Calculated properties

AgCd2GaS4 (No. 121) was studied in PBEsol (remark: doubtful), where its static dielectric constant ε0 equals 10.1.

Ba2CaTe3 (No. 164) was studied in N12, where its static dielectric constant ε0 equals 14.1.